1. hydroxylated Al$_2$O$_3$(0001) of the α phase, with 15.3 bridging OH groups per nm², reaction O-H* + Sn(iPr)(NMe2)3 → O-Sn(iPr)(NMe2)2* + HNMe2 (first ligand exchange), simulation cell of area 1.37 nm²: HSE06-D3(BJ)//r2SCAN+rVV10 (remark: r2SCAN+rVV10 missed its lab check on barriers; the saddle may be that of another motion) energy barrier relative to the adsorbed reactants 0.77 eV, transition state energy E$_{TS}$ referenced to the non-interacting reactants -0.65 eV, reverse barrier height measured from the adsorbed product state 0.03 eV
2. low-cristobalite SiO$_2$(101) carrying 4.9 single silanol (≡Si–OH) sites per nm², etch step (*CH2)SiF3 + H2O(g) → *CH3 + SiF3(OH)(g) (H2O breaking the last Si-C back bond), in-plane cell area of 1.63 nm²: RPBE//r2SCAN+rVV10 (remark: r2SCAN+rVV10 missed its lab check on barriers) activation barrier relative to the adsorbed reactants 2.17 eV, transition state energy E$_{TS}$ referenced to the free reactants 1.89 eV, activation energy of the reverse reaction starting from the adsorbed products 2.98 eV
3. Ge(100)(2×1) with two H atoms per dimer (one on each Ge), etch step (*Ge)2(*GeH)Ge• + HCl(g) → (*Ge)2(*GeH)GeCl + H(g) (the dangling bond taking Cl from HCl), in-plane cell area of 1.28 nm²: rev-vdW-DF2//r2SCAN+rVV10 (remark: r2SCAN+rVV10 missed its lab check on barriers; semilocal DFT tends to lower or remove radicals' barriers) activation barrier relative to the adsorbed reactants 1.12 eV, transition state energy E$_{TS}$ referenced to the free reactants 0.88 eV, activation energy of the reverse reaction starting from the adsorbed products -0.02 eV, effective barrier (largest energy rise from an earlier to a later state along the pathway, including desorption) 1.17 eV
4. Si$_{0.5}$Ge$_{0.5}$(100)-(2×1), with one F on each dimer atom, etch step F2(g) → F (on a further Ge) + F (on a further Si), with the surface's Ge-Si parted (the first reaction of F2 near the Si-Ge back bond of (*Ge)SiF3; once the site has reacted with 2 F2), near the site: one Ge atom starts bonded to Si at 2.36, Ge at 2.43, Ge at 2.44, Ge at 2.45 Å, 1.22 nm² cell: r2SCAN+rVV10 (remark: this method missed its lab check on barriers; another bond may react more easily; one random arrangement of the alloy; the saddle may be that of another motion) activation barrier relative to the adsorbed state 0.06 eV, apparent activation barrier relative to the separated reactants -0.10 eV, reverse reaction barrier 7.57 eV, overall barrier (largest rise from any state to a later one) 0.06 eV
5. Cu(111) clean surface, reaction Me* → CH2* + H* (ligand's decomposition on a metal; following CH4 → Me* + H), surface supercell of 0.88 nm²: r2SCAN+rVV10 activation energy 1.36 eV, E$_a$,rev 0.57 eV
6. clean GaSb (110) facet, reaction Zn(C2H5)2(g) → ZnC2H5* + C2H5* (dissociative adsorption; ZnC2H5 goes to the Sb atom and C2H5 to the Ga atom) at two bonded surface atoms (bare Ga and bare Sb), surface supercell of 1.58 nm²: rev-vdW-DF2//r2SCAN+rVV10 (remark: r2SCAN+rVV10 missed its lab check on barriers) activation barrier relative to the adsorbed state 0.22 eV, relative energy of the transition state (zero = separated reactants) -0.42 eV, E$_a$,rev 0.68 eV, overall energy barrier (largest rise from any state to a later one) 0.22 eV
7. otherwise H-terminated Si(001)-(2×1), reaction In(CH3)3(g) → In(CH3)2* + CH3* (dissociative adsorption) at the two atoms of one dimer (bare Si and bare Si), simulation cell of area 2.36 nm²: r2SCAN+rVV10 (remark: this method missed its lab check on barriers; no saddle was found; the barrier from the intact adsorbed state is unknown) E$_{TS}$ − E$_{IS}$ (activation barrier from the start of the path) 0.00 eV
8. fluorinated rutile TiO2(110), with 5.2 terminal F and 5.2 bridging F per nm², etch step *TiF + HF(g) → *TiF-F + H (on 1 O) (HF splitting its H-F bond), 1.15 nm² cell: RPBE//r2SCAN+rVV10 (remark: not checked against measurements; sensitive to the slab's thickness; the surface is metastable, as it has a lower form) activation barrier relative to the adsorbed state 1.19 eV, apparent activation barrier relative to the separated reactants 1.23 eV, reverse reaction barrier 0.26 eV, overall barrier (largest rise from any state to a later one) 1.23 eV
9. ZrO$_2$(001) (monoclinic phase, bare surface), etch step SF6(g) → F (on 2 Zr) + SF5 (on 1 O and 1 Zr) (SF6 breaking its S-F bond), cell area 1.07 nm²: RPBE//r2SCAN+rVV10 (remark: not checked against measurements; a lower path may exist; the surface is metastable, as it has a lower form) activation barrier relative to the adsorbed state 0.94 eV, apparent activation barrier relative to the separated reactants 1.32 eV, reverse reaction barrier 2.91 eV, overall barrier (largest rise from any state to a later one) 1.32 eV
10. β-ZrF4(-111), ligand transfer F* + AlCl2(CH3) → Cl* + AlFCl(CH3), which hands Cl to a top Zr atom (originally bonded to 6 F), 1.80 nm² cell: RPBE//r2SCAN+rVV10 (remark: r2SCAN+rVV10 missed its lab check on barriers; a higher saddle may lie on the way) activation barrier relative to the adsorbed state 0.29 eV, apparent activation barrier relative to the separated reactants 0.20 eV, activation energy of the reverse reaction, measured from the adsorbed products 0.42 eV, overall activation energy with desorption included, taken as the largest climb from any state to a later one 0.35 eV
11. amorphous InGaZnO4, reaction Ga-O + NH3 → Ga-NH2 + H-O of one molecule with one Ga-O bond, at one 1.84 Å bond picked as typical, with the attacked Ga bonded to 4 O, and the leaving O to 2 Ga and 1 Zn at angles of 111° and 113° to the bond: PBE0-D3(BJ) on r2SCAN+rVV10 geometries (remark: barely checked against measurements; a learned potential made the glass; other bonds change too; probably about 0.2 eV too low, to judge by coupled cluster on molecules; the search is unsure in glasses with a metal; includes the molecule's move from another atom, where it may react more easily; the attacked bond doesn't fully break) E$_a$ (from the molecule's lowest state next to the bond) 1.51 eV
12. NH$_2$/H-terminated GaN(10$\bar{1}$0) (one NH$_2$ per surface Ga, one H per surface N), etch step *Ga + *NH2 + HF(g) + NH3(g) → *Ga-F + NH3(g) + NH3(g) (HF turning NH2 into NH3, with NH3 as the proton's relay), in-plane cell area of 0.99 nm²: r2SCAN+rVV10 (remark: not checked against measurements; a barrierless path may exist; a higher saddle may lie on the way; the saddle covers only a later part of the step) E$_a$ from an intermediate 0.39 eV, transition state energy E$_{TS}$ referenced to the free reactants -1.20 eV, effective barrier (largest energy rise from an earlier to a later state along the pathway, including desorption) 0.66 eV
13. bare (10$\bar{1}$0)-oriented AlN substrate, etch step CF4(g) → CF2 (on 1 N) + 2 F (each on 1 Al), with the surface's Al-N formed, and Al-N parted (CF4 breaking its C-F bond), in-plane cell area of 0.93 nm²: RPBE//r2SCAN+rVV10 (remark: not checked against measurements; a lower path may exist; crowded by its periodic images) activation barrier relative to the adsorbed reactants 0.89 eV, transition state energy E$_{TS}$ referenced to the free reactants 1.06 eV, E$_a$,rev 5.57 eV, overall energy barrier (largest rise from any state to a later one) 1.06 eV
14. hexagonal La$_2$O$_3$(0001) hydroxylated to 10.0 OH/nm², reaction O-H* + WF6 → O-WF5* + HF (first ligand exchange), surface supercell of 1.20 nm²: rev-vdW-DF2//r2SCAN+rVV10 (remark: r2SCAN+rVV10 missed its lab check on barriers; a higher saddle may lie on the way; a more strongly bound state lies off this path; other bonds change too) activation barrier relative to the adsorbed state 0.92 eV
15. β-Si$_3$N$_4$(0001) with F and NH coverages of 6.0 and 6.0 nm⁻², etch step H(g) → H (on the site's own Si), with the surface's N-Si parted (the first reaction of H• near the Si-N back bond (to *NH) of (*N)2(*NH)SiF), in-plane cell area of 1.50 nm²: HSE06-D3(BJ)//r2SCAN+rVV10 with a ωB97M-V cluster correction (remark: r2SCAN+rVV10 missed its lab check on barriers; a lower path may exist; another bond may react more easily; semilocal DFT tends to lower or remove radicals' barriers; the saddle may be that of another motion) activation barrier relative to the adsorbed reactants 1.77 eV, transition state energy E$_{TS}$ referenced to the free reactants 1.77 eV, E$_a$,rev 0.41 eV, overall energy barrier (largest rise from any state to a later one) 1.77 eV
16. 4H-SiC(000$\bar{1}$) with a monolayer of H (one on each outermost C atom), etch step (*Si)3CH + CF3(g) → (*Si)3C• + CHF3(g) (CF3• taking H), in-plane cell area of 0.98 nm²: RPBE//r2SCAN+rVV10 (remark: r2SCAN+rVV10 missed its lab check on barriers; on the hexagonally stacked one of this polytype's two terraces; semilocal DFT tends to lower or remove radicals' barriers) activation barrier relative to the adsorbed reactants 0.17 eV, transition state energy E$_{TS}$ referenced to the free reactants 0.27 eV, activation energy of the reverse reaction starting from the adsorbed products 0.59 eV, effective barrier (largest energy rise from an earlier to a later state along the pathway, including desorption) 0.27 eV
17. hydroxylated monoclinic HfO$_2$(001) surface with a bridging OH density of 7.6 nm⁻², reaction O-H* + Ta(NtBu)(NEt2)3 → O-Ta(NtBu)(NEt2)2* + HNEt2 (first ligand exchange), surface supercell of 1.06 nm²: rev-vdW-DF2//r2SCAN+rVV10 (remark: r2SCAN+rVV10 missed its lab check on barriers; a lower path may exist; crowded by its periodic images) activation barrier relative to the adsorbed state 0.57 eV, relative energy of the transition state (zero = separated reactants) -0.83 eV, reverse reaction barrier relative to the adsorbed product state 0.67 eV
18. amorphous Si$_2$N$_2$O with 1.7 × 10¹⁴ NH$_2$/cm², 3.4 × 10¹⁴ OH/cm² and 3.4 × 10¹⁴ NH/cm², etch step (*N)(*O)2Si(NH2) + HF(g) → (*N)(*O)2SiF + NH3(g) (HF replacing NH2, with a neighbouring group of the surface as the proton's relay), central Si with r(Si–O) = 1.63, 1.64 Å and r(Si–N) = 1.71, 1.72 Å before reaction, scissile bond 1.71 Å, A$_{cell}$ = 1.18 nm²: HSE06-D3(BJ)//r2SCAN+rVV10 (remark: r2SCAN+rVV10 missed its lab check on barriers; its edge-sharing tetrahedra may be unusually reactive; one patch of a glass that a learned potential made; one site of one small amorphous model; the surface is metastable, as it has a lower form) activation barrier relative to the adsorbed reactants 0.80 eV, transition state energy E$_{TS}$ referenced to the free reactants -0.12 eV, activation energy of the reverse reaction starting from the adsorbed products 1.08 eV
19. amorphous GeO2, reaction Ge-O + NH3 → Ge-NH2 + H-O of one molecule with one Ge-O bond, at the bond with the lowest transition state found: PBE0-D3(BJ) on r2SCAN+rVV10 geometries (remark: barely checked against measurements; a learned potential made the glass; probably about 0.2 eV too low, to judge by coupled cluster on molecules; not counting bonds whose product is barely a minimum) E$_a$ (from the molecule's lowest state next to the bond) 0.59 eV
20. RuO$_2$ (110) surface, no adsorbates, etch step *OH + *OH → *O + H2O(g) (H2O forming from OH and a neighbouring OH; once the site has reacted with 2 HBr), cell area 1.18 nm²: rev-vdW-DF2//r2SCAN+rVV10 (remark: not checked against measurements; its electronic state is in doubt; r2SCAN+rVV10's magnetism here may be an artefact; the initial surface may have a lower form) activation energy 2.04 eV, activation energy of the reverse reaction, measured from the adsorbed products 1.13 eV
21. HfAl$_2$O$_5$ glass, reaction Al-O + H2 → Al-H + H-O of one molecule with one Al-O bond, breaking one 1.8 Å bond, chosen for its low saddle-point energy, between an attacked Al with 4 O ligands and a leaving O linking 3 Al at 120° and 131° to the bond: rev-vdW-DF2 on r2SCAN+rVV10 geometries (remark: barely checked against measurements; a learned potential made the glass; other bonds change too; probably about 0.2 eV too low, to judge by coupled cluster on molecules; the search is unsure in glasses with a metal) E$_a$ (from the molecule's lowest state next to the bond) 0.28 eV
22. β-PbF$_2$ (111) surface, ligand transfer F* + SiHCl(CH3)2 → Cl* + SiHF(CH3)2, which hands Cl to a top Pb atom (originally bonded to 7 F), cell area 1.35 nm²: HSE06-D3(BJ)//r2SCAN+rVV10 (remark: r2SCAN+rVV10 missed its lab check on barriers) activation barrier relative to the adsorbed state 0.40 eV, apparent activation barrier relative to the separated reactants -0.14 eV
23. otherwise clean (10$\bar{1}$0)-oriented InN surface, reaction H2(g) + C2H5* → H* + C2H6(g) (exchange with a surface group; the molecule's H atom bonds to the surface group's C atom, and the rest of the molecule stays on the surface) at a surface In atom, H bonded to a neighbouring N, A = 1.61 nm² per cell: r2SCAN+rVV10 (remark: not checked against measurements) activation barrier relative to the adsorbed state 1.09 eV, relative energy of the transition state (zero = separated reactants) 0.93 eV, reverse reaction barrier relative to the adsorbed product state 1.16 eV, overall reaction barrier, maximum energy rise from any state to a subsequent state, including product desorption 1.09 eV
24. hydroxylated β-Ga$_2$O$_3$(010) with 5.8 terminal and 5.8 bridging OH/nm², reaction O-ZnMe* + H2O → O-Zn(OH)* + CH4 (co-reactant's ligand exchange; following O-H* + ZnMe2 → O-ZnMe* + CH4; the grafted Zn is bonded to one O and two OH of the surface), surface supercell of 1.37 nm²: RPBE//r2SCAN+rVV10 (remark: r2SCAN+rVV10 missed its lab check on barriers) activation barrier relative to the adsorbed state 1.18 eV, relative energy of the transition state (zero = separated reactants) 1.09 eV, reverse reaction barrier relative to the adsorbed product state 0.60 eV